Computed values

B11 ZrAg in P4/nmm, tetragonal | AM05 | enthalpy of formation: -0.15 eV per atom
HfTaC$_2$ in P4/nmm, tetragonal, superlattice with a 2 + 2 repeat | DFT-PBEsol | enthalpy of formation: -0.85 eV per atom